formula & space group & system & method & remark & electron effective mass m* [m0] \\
\hline
C$_{10}$H$_5$Cl$_2$NO$_2$ & P$\bar{1}$ & at 2 GPa & mBJ & doubtful & 7.37 \\